We ran r2SCAN on Cu2MoO4(111) (Fddd, #70) (half a layer of Cu termination above CuO3) and found that its out-of-plane displacement of outer copper atoms (positive away from the slab centre) is -1.44 angstrom.
We ran r2SCAN on a random alloy of Bi1.5Sb0.5MgO6 (P42/mnm) and found that its average nearest-neighbor distance d(Bi–O) is 2.10 angstrom and its average nearest-neighbor distance d(Sb–O) is 2.00 angstrom.
When a H vacancy (VH) in H3KO8Se2 (P2_1/c, #14) (site 4e at 0.23 0.57 0.5) is calculated with r²SCAN with HSE06 band edges, the (+/-) thermodynamic transition level above the valence band edge is 1.79 eV and the (+/-) thermodynamic transition level below the conduction band edge is 4.03 eV.
We ran HSE06 on a Be vacancy (VBe) in wurtzite beryllium selenide and found that its (-/2-) thermodynamic transition level above the valence band edge is 1.12 eV and its (-/2-) thermodynamic transition level below the conduction band edge is 3.00 eV.
We ran r2SCAN on Co2FeGe2(101) (Pmma, #51) (half a layer of Ge termination above Ge and Co) and found that its E_vac − E_F is 4.73 eV.
We ran r²SCAN with HSE06 band edges on the Sc self-interstitial (Sc_i) in C3Sc4 (I-43d, #220) (remark: further charges may be stable) and found that its (3+/2+) thermodynamic transition level above the valence band edge is 0.19 eV, its (3+/2+) thermodynamic transition level below the conduction band edge is 0.82 eV, its (2+/+) thermodynamic transition level above the valence band edge is 0.41 eV, its (2+/+) thermodynamic transition level below the conduction band edge is 0.60 eV, its (+/0) thermodynamic transition level above the valence band edge is 0.90 eV and its (+/0) thermodynamic transition level below the conduction band edge is 0.11 eV.
When a Ga vacancy (VGa) in Ga2GeSe (I-42d, #122) is calculated with r²SCAN with HSE06 band edges, the number of unpaired electrons per defect of charge +1 is 0.00, the number of unpaired electrons per defect of charge -1 is 0.00 and the number of unpaired electrons per defect of charge -2 is 1.
We ran r2SCAN on CaNi2O5 (Pmmn, #59) and found that its magnetization M is 0.00 Bohr magnetons per atom.
When BiCaFS2(100) (P4/nmm, #129) (BiCaFS2 termination above BiCaFS2, from the bulk band edges) is calculated with r²SCAN+rVV10, the electron affinity is 3.96 eV.
When Ru2Si2Y(001) (I4/mmm, #139) (Si termination above 2 Ru) is calculated with r2SCAN, the E_vac − E_F is 5.00 eV.
We ran r²SCAN with HSE06 band edges on an In-on-Sr antisite (InSr) in double perovskite InO6Sr2Ta (in the growth that favours it most) and found that its E_form (E_F at midgap) is 1.01 eV.
We ran r²SCAN+rVV10 on BaCaNi2Si2 (P4mm) and found that its single-layer strain on separation from the parent crystal is -0.2 %, its bulk interlayer spacing is 8.56 angstrom and its d_min (interlayer, atom to atom) is 4.42 angstrom.
We ran HSE06 on the (110) surface plane of CuWO4 (cupric tungstate) (P-1, #2) (O termination above WO, from the bulk band edges) and found that its ionization energy is 8.89 eV.
When Zr on Hf's site in HfS2 (R-3m) (in the growth that favours it most) is calculated with r²SCAN+rVV10 with HSE06 band edges, the E_f(q = 0, E_F = E_VBM) is 0.11 eV.
When CaRhSn2(001) (Cmcm, #63) (Sn termination above CaRh) is calculated with r2SCAN, the directionally averaged tensile surface stress is 0.8 N/m.
When a vacancy of Be next to a vacancy of Be in wurtzite BeO (P63mc) is calculated with HSE06 (remark: v_Be–v_Be(-3) may not be converged; v_Be–v_Be(-4) may not be converged; v_Be–v_Be can rearrange into a lower defect), the (3-/4-) thermodynamic transition level above the valence band edge is 4.23 eV and the (3-/4-) thermodynamic transition level below the conduction band edge is 5.34 eV.
When Ca2CuGe2(001) (C2/m, #12) (Ca termination above Cu) is calculated with r2SCAN, the E_vac − E_F is 2.56 eV.
We ran r2SCAN on tetragonal copper manganese arsenide(100) (half a layer of MnCuAs termination above MnCuAs) and found that its E_vac − E_F is 4.26 eV.
We ran r2SCAN on B2Ta3(001) (P4/mbm, #127) (TaB2 termination above 2 Ta) and found that its E_vac − E_F is 3.75 eV.
We ran r2SCAN on B interstitial migration in rhombohedral lithium metatantalate (q = +3) and found that its migration barrier along [1 2 -1] is 1.21 eV and its E_m (3D, upper bound) is 1.26 eV.
When an As-on-Ga antisite next to a H interstitial defect (As_Ga–H_i) in GaAs (gallium monoarsenide) is calculated with HSE06, the net magnetic moment of the defect with charge +1 is 0 μ_B and the net magnetic moment of the defect with charge -1 is 0 μ_B.
We ran r²SCAN+rVV10 with HSE06 band edges on a H interstitial defect (H_i) in AgNbRb2S4 (Fddd, #70) (in the growth that favours it most) and found that its E_form (E_F at midgap) is 1.81 eV.
We ran r2SCAN on dilute N at the C position (NC) in AlCTi2 MAX phase (P6_3/mmc, #194) and found that its dissolution energy at saturation is -0.19 eV and its ΔV is -4.2 Å³ per solute atom.
We ran PBE0 on Hf at the Ge position next to Y at the Ge position (HfGe–YGe) in α-quartz germanium(IV) oxide (P3_121, #152) (remark: the host may rearrange around Hf_Ge–Y_Ge(+1); a lower state of Hf_Ge–Y_Ge(+1) may be missing; the host may rearrange around Hf_Ge–Y_Ge(+2)) and found that its (2+/+) thermodynamic transition level above the valence band edge is 0.99 eV.
We ran r²SCAN+rVV10 with HSE06 band edges on the Te self-interstitial (Te_i) in ClGaTe (Pnnm, #58) (remark: further charges may be stable) and found that its (4+/3+) thermodynamic transition level above the valence band edge is 0.06 eV, its (4+/3+) thermodynamic transition level below the conduction band edge is 2.97 eV, its (3+/2+) thermodynamic transition level above the valence band edge is 0.26 eV, its (3+/2+) thermodynamic transition level below the conduction band edge is 2.77 eV, its (2+/+) thermodynamic transition level above the valence band edge is 0.74 eV and its (2+/+) thermodynamic transition level below the conduction band edge is 2.29 eV.
When AsO5P(011) (P2_12_12_1, #19) (O termination above O, P and 2 O) is calculated with r2SCAN, the out-of-plane displacement of outer oxygen atoms (positive away from the slab centre) is 0.03 angstrom.
We ran r²SCAN+U on Ca2NiWO6 (P21/c) and found that its W–O nearest-neighbor distance is 1.92 angstrom, its Ni–O nearest-neighbor distance is 2.06 angstrom and its Ca–O nearest-neighbor distance is 2.32 angstrom.
We ran r²SCAN+rVV10 with HSE06 band edges on N at the Te position (NTe) in AgAl2CuTe4 (I-42m, #121) and found that its (0/-) thermodynamic transition level above the valence band edge is 0.07 eV and its (0/-) thermodynamic transition level below the conduction band edge is 1.42 eV.
We ran r2SCAN on the (001) surface of SrAl4O7 (C2/c) (ending in O over O and O, from the bulk band edges) and found that its electron affinity is 1.88 eV.
When a neutral Sb vacancy (VSb) in Sb2Sr (P2_1/m, #11) (site 2e at 0.44 0.25 0.89, Sb-rich) is calculated with r²SCAN+rVV10, the formation enthalpy is 0.39 eV.
When Fe2O7Rb8(010) (P2_1/c, #14) (Rb termination above Rb, O, FeO2, Rb, Rb, O, Rb, Rb, FeO2, O, Rb, Rb, Rb, Rb, O, FeO2, Rb and Rb, from the bulk band edges) is calculated with r²SCAN+U, the ionization energy is 1.85 eV.
When Si at the Ga position next to a Zn vacancy (SiGa–VZn) in InGaZnO4 (indium gallium zinc oxide) (P2/m, #10) (an ordered alloy) is calculated with HSE06 (remark: the host may rearrange around Si_Ga–v_Zn(+2); a lower state of Si_Ga–v_Zn(+2) may be missing), the (2+/-) thermodynamic transition level above the valence band edge is 0.94 eV and the (2+/-) thermodynamic transition level below the conduction band edge is 2.05 eV.